Simulation summary

According to AM05, Al7P2As2Sb3 (I-4m2) has a theoretical band gap of 0.8 eV.
According to SCAN, ZrHfRu2 (Fm-3m) (on the lattice of ZrNbRu2) has a density of states within about 0.2 eV of the Fermi level of 0.177 states/eV per atom and a mean Fermi velocity of 5.298 10⁵ m/s.
At the hybrid DFT (HSE06) level, W2MoGeC4 (P3m1) (remark: without LO-TO splitting) shows a top optical phonon of 747 cm⁻¹.
At the hybrid DFT (HSE06) level, BaMgAl (I4/mmm) (+2% uniaxial strain along [110]) shows a lowest optical phonon at the zone centre (negative if imaginary) of 67.47 cm⁻¹.